| Formula | Space group | Case | Functional | Remark | Result |
|---|---|---|---|---|---|
| HfSc5Ru4Ga2 | I4/mmm | - | r2SCAN meta-GGA | - | density 7.633 g/cm3; average distance from each atom to its closest neighbor 2.780 Å; lattice parameter a 4.603 Å; cell parameter along the c axis 19.45 Å; mean interatomic distance between scandium and its 14 nearest neighbouring atoms 3.007 Å; mean interatomic distance between hafnium and its 14 nearest neighbouring atoms 2.975 Å |
| MnIr | Cmmm | - | DFT (PBEsol) | not the ground state | density 16.49 g/cm3; average distance from each atom to its closest neighbor 2.417 Å; lattice parameter a 5.677 Å; b lattice parameter 6.574 Å; cell parameter along the c axis 2.668 Å; mean bond length between the Mn site and its 11 nearest neighbours 2.566 Å |
| RbAsCl3F | P1 | biaxially strained by -1.5% in the (001) plane | DFT (PBEsol) | - | density 2.671 g/cm3; average distance from each atom to its closest neighbor 2.320 Å |
| Sr2STe | R-3m | - | r2SCAN meta-GGA | - | density 4.291 g/cm3; average distance from each atom to its closest neighbor 3.141 Å; lattice parameter a 4.495 Å; cell parameter along the c axis 22.22 Å; mean bond length between the Sr site and its 6 nearest neighbours 3.191 Å |
| RbKAgAs | P21/m | - | HSE06 hybrid DFT | - | density 3.970 g/cm3; average distance from each atom to its closest neighbor 3.016 Å; lattice parameter a 6.425 Å; b lattice parameter 6.183 Å; cell parameter along the c axis 6.682 Å; conventional unit cell angle β 104.4 deg |
| NaSr2AcTeSe3 | Pm | - | HSE06 hybrid DFT | - | density 5.109 g/cm3; average distance from each atom to its closest neighbor 3.125 Å; lattice parameter a 7.759 Å; b lattice parameter 4.503 Å; cell parameter along the c axis 7.819 Å; conventional unit cell angle β 110.0 deg |
| K2CsNbO4 | I-4 | - | DFT (PBEsol) | - | density 3.321 g/cm3; average distance from each atom to its closest neighbor 2.186 Å; lattice parameter a 5.678 Å; cell parameter along the c axis 11.41 Å; mean bond length between the Cs site and its 4 nearest neighbours 2.857 Å |
| Ta2NbSe6H3 | Cm | - | HSE06+D3 | - | density 7.691 g/cm3; average distance from each atom to its closest neighbor 2.286 Å; lattice parameter a 5.880 Å; b lattice parameter 10.18 Å; cell parameter along the c axis 7.000 Å; conventional unit cell angle β 106.3 deg |
| WMoSSe3 | P3m1 | - | r²SCAN+D3(BJ) | - | density 7.668 g/cm3; average distance from each atom to its closest neighbor 2.487 Å; lattice parameter a 3.266 Å; cell parameter along the c axis 12.87 Å; mean bond length between the W site and its 6 nearest neighbours 2.522 Å |
| NaSrBi | F-43m | - | r2SCAN meta-GGA | - | density 4.555 g/cm3; average distance from each atom to its closest neighbor 3.357 Å; lattice parameter a 7.753 Å; mean bond length between the Bi site and its 8 nearest neighbours 3.357 Å |
| ordered Ge0.375Sn0.625 | P-43m | - | r2SCAN meta-GGA | - | density 5.543 g/cm3; average distance from each atom to its closest neighbor 2.690 Å; lattice parameter a 6.241 Å; mean bond length between the Sn site and its 4 nearest neighbours 2.720 Å |
| ScLa2 | C2/c | - | DFT (PBEsol) | - | density 5.802 g/cm3; average distance from each atom to its closest neighbor 3.446 Å; lattice parameter a 10.68 Å; b lattice parameter 6.164 Å; cell parameter along the c axis 6.694 Å; conventional unit cell angle β 123.0 deg |
| ZrPd2Sn | P63/mmc | - | r2SCAN meta-GGA | - | density 9.457 g/cm3; average distance from each atom to its closest neighbor 2.746 Å; lattice parameter a 4.480 Å; cell parameter along the c axis 8.543 Å; mean bond length between the Sn site and its 6 nearest neighbours 2.696 Å |
| ZrPt2Zn | P4/mmm | - | r2SCAN meta-GGA | - | density 13.89 g/cm3; average distance from each atom to its closest neighbor 2.826 Å; lattice parameter a 4.096 Å; cell parameter along the c axis 3.895 Å; mean bond length between the Pt site and its 12 nearest neighbours 2.850 Å |
| Ca2ZnN2 | C2/m | - | r2SCAN meta-GGA | - | density 3.529 g/cm3; average distance from each atom to its closest neighbor 2.089 Å; lattice parameter a 11.14 Å; b lattice parameter 4.898 Å; cell parameter along the c axis 7.097 Å; conventional unit cell angle β 122.5 deg |
| Mg2ZrO4 | Imma | - | r2SCAN meta-GGA | - | density 4.087 g/cm3; average distance from each atom to its closest neighbor 2.038 Å; lattice parameter a 6.056 Å; b lattice parameter 6.321 Å; cell parameter along the c axis 8.654 Å; mean bond length between the Zr site and its 6 nearest neighbours 2.100 Å |